Simulation summary

r2SCAN run on K2NpO4 in I4/mmm finished: shear modulus = 31 GPa, Young's modulus = 80 GPa
r2SCAN run on hafnium tin nitride Hf3SnN2 in P6_3/mmc finished: net moment = 0.00 μB per atom